Simulation summary

Task: estimate the DFT-HSE06 result for Cs4Mg2SnSi (Amm2).
Answer: density 3.314 g/cm³, mean distance to the nearest neighbour 3.317 Å, lattice constant a 6.868 Å, lattice constant b 11.99 Å, lattice constant c 8.849 Å and mean distance from the Mg site to its 2 nearest neighbours 2.687 Å

Task: estimate the HSE12s result for Ca4Ga6O13 (I-43m) (on the lattice of Ca4Al6O13).
Answer: theoretical band gap 5.45 eV

Q: What does PET-MAD-S 1.6 (machine-learned potential) give for Ca2Sn2GeP (P4mm)?
A: The elastic constant C44 is 20.29 GPa, the Poisson's ratio (Hill average) is 0.295, the longitudinal speed of sound in a polycrystal is 3.981 km/s, the transverse speed of sound in a polycrystal is 2.148 km/s and the elastic Debye temperature is 238.7 K.

Q: What does PET-OMAD-S (machine-learned potential) give for Ca2SeTe (R3m)?
A: The energy relative to the R-3m structure is 69.81 meV/atom.

Q: What does r2SCAN+D3(BJ) give for Cd2RuZn3 (R-3m)?
A: The density of states within about 0.4 eV of the Fermi level is 0.359 states/eV per atom.

Task: estimate the DFT-HSE06 result for VIr2Rh (P4/mmm) (+2% biaxial strain in the (110) plane, other dimensions held).
Answer: density of states within about 0.2 eV of the Fermi level 0.361 states/eV per atom, mean Fermi velocity 6.306 10⁵ m/s, energy relative to the unstrained cell 26.91 meV/atom and mean in-plane stress, positive in tension 15.15 GPa

Q: What does DFT-r2SCAN give for BaSr2BPO3 (P63mc) (remark: doubtful)?
A: The hole mass (harmonic mean over directions) is 1.114 m_e.

Task: estimate the DFT-r2SCAN result for Li4BaAs2 (R-3m).
Answer: energy of formation -1.01 eV per atom

Q: What does DFT-PBEsol give for B4CO4 (I-4)?
A: The energy of formation is -1.82 eV per atom.

Q: What does DFT-r2SCAN give for Cd5PbSSe5 (R3)?
A: The volume is 29.8 Å³ per atom.

Q: What does DFT-r2SCAN give for Mn2PtGe (P4/mmm) (-3.6% uniaxial strain along [100])?
A: The lowest optical phonon at the zone centre (negative if imaginary) is 99.17 cm⁻¹.

Q: What does DFT-r2SCAN give for Tl3BiTe4 (I4/mmm)?
A: The volume is 33.7 Å³ per atom.

Q: What does PET-OMAD-S (machine-learned potential) give for CsCl-type TiRu (remark: without LO-TO splitting)?
A: The top optical phonon is 216 cm⁻¹.

Task: estimate the PBEsol+SOC result for Li2CrOCl5 (Cm).
Answer: net moment 0.11 μB per atom

Q: What does DFT-r2SCAN give for Ta2NbSiC4 (P3m1)?
A: The volume is 13.2 Å³ per atom.

Q: What does DFT-HSE06 give for SrLi2GeS2Se2 (C2)?
A: The theoretical band gap is 2.61 eV.

Q: What does DFT-PBEsol give for CaScCu2Pb2 (P-3m1) (remark: without LO-TO splitting)?
A: The top optical phonon is 210 cm⁻¹.

Q: What does PET-OMat-S+D3(BJ) (machine-learned potential) give for In3AlAs4 (P-43m)?
A: The volume is 27.0 Å³ per atom.

Q: What does PBEsol+SOC give for Ru2CoPtNi2Al6 (I4mm)?
A: The density of states within about 0.4 eV of the Fermi level is 0.394 states/eV per atom, the largest spin moment on one atom is 0.452 μB and the largest orbital moment on one atom, in size is 0.023 μB.

Task: estimate the DFT-r2SCAN result for BaCdIn3 (I-4m2) (+2% uniaxial strain along [100]) (remark: without LO-TO splitting).
Answer: top optical phonon 154 cm⁻¹

Q: What does DFT-r2SCAN give for Sn4SSe2Te (P4mm)?
A: The lowest optical phonon at the zone centre (negative if imaginary) is -105.1 cm⁻¹.

Q: What does DFT (LDA) give for InAlPSb (Cm)?
A: The volume is 26.6 Å³ per atom.

Task: estimate the HSE06+D3(BJ) result for VPt2S5Se (P3m1).
Answer: density of states within about 0.2 eV of the Fermi level 0.049 states/eV per atom, spin polarisation near the Fermi level 76.84 % and largest spin moment on one atom 1.241 μB

Q: What does DFT-HSE06 give for CdGa2Se2 (R-3m)?
A: The theoretical band gap is 0.49 eV.